DFT-HSE06 run on tetragonal CaMnRuGe2 (I-4m2), (100) face, thickness t = 8.0 Å finished: DOS within ~0.2 eV of EF = 0.322 states/eV per atom, spin polarization around the Fermi energy = -23.03 %, highest spin moment of any atom = 3.996 Bohr magnetons
HSE12s run on rhombohedral Ag2Cu2In (R-3m), (10-11) face, thickness t = 10.0 Å finished: DOS within ~0.2 eV of EF = 0.246 states/eV per atom
DFT-HSE06 run on tetragonal TiTaMo2 (P4mm), (110) face, thickness t = 6.7 Å finished: DOS within ~0.2 eV of EF = 0.935 states/eV per atom
r²SCAN+rVV10 run on monoclinic Fe2Co3Ni4 (C2/m), (100) face, thickness t = 10.0 Å finished: DOS within ~0.2 eV of EF = 0.715 states/eV per atom, spin polarization around the Fermi energy = -62.56 %, highest spin moment of any atom = 3.063 Bohr magnetons
DFT (LDA) run on cubic MgHfPtZn (F-43m) finished: DOS within ~0.2 eV of EF = 0.465 states/eV per atom, average electron speed at the Fermi level = 4.314 10⁵ m/s
DFT-HSE06 run on hexagonal RuNi2Cu (P-6m2), (11-20) face, thickness t = 3.8 Å finished: DOS within ~0.2 eV of EF = 0.286 states/eV per atom, spin polarization around the Fermi energy = 12.07 %, highest spin moment of any atom = 1.693 Bohr magnetons
WC run on Ni2InSn2, (100)-oriented film, approximately 9 Å in thickness, {100}-oriented in the parent tetragonal frame, antimony in place of the outermost tin (remark: doubtful) finished: DOS within ~0.2 eV of EF = 0.539 states/eV per atom
DFT-HSE06 run on PtCoGe, (010)-oriented film, ~9 Å thick, indexed on the ordered crystal's axes finished: DOS within ~0.2 eV of EF = 0.466 states/eV per atom
r²SCAN+rVV10 run on rhombohedral TaNi3 (R-3m), (0001) face, thickness t = 6.4 Å finished: DOS within ~0.2 eV of EF = 0.639 states/eV per atom
DFT-HSE06 run on tetragonal VW2Si6 (I4/mmm) finished: DOS within ~0.2 eV of EF = 0.204 states/eV per atom
r²SCAN+D3(BJ)+SOC run on KPtF6 (R-3m), (11-20) surface, 3.8 Å film (remark: doubtful: the average over energy may be far from the value at the Fermi level itself, and can even change the other way) finished: DOS within ~0.2 eV of EF = 0.704 states/eV per atom
DFT-r2SCAN run on cubic ScAuZnIn (F-43m), (110) face, thickness t = 4.7 Å (remark: doubtful) finished: DOS within ~0.2 eV of EF = 0.621 states/eV per atom
DFT-PBEsol run on hexagonal Ir2B3 (P6_3/mmc) finished: DOS within ~0.2 eV of EF = 0.234 states/eV per atom, modulus of rigidity (Hill average) = 118.8 GPa, Young's modulus (Voigt–Reuss–Hill average) = 315.7 GPa, elastic stiffness constant C11 = 384.7 GPa, elastic stiffness constant C12 = 235.0 GPa, elastic stiffness constant C13 = 205.2 GPa
DFT-PBEsol run on BaRu2As2, (101)-oriented film, around 8 Å in thickness, indices relative to the ordered structure's axes, outermost As exchanged for Sb finished: DOS within ~0.2 eV of EF = 1.020 states/eV per atom
mBEEF run on Sc3BiTe2, (001)-oriented film, ~12 Å thick, indexed on the ordered crystal's axes finished: DOS within ~0.2 eV of EF = 0.751 states/eV per atom
DFT (LDA) run on monoclinic Zr6C5O (C2/m), (010) face, thickness t = 9.9 Å finished: DOS within ~0.2 eV of EF = 0.444 states/eV per atom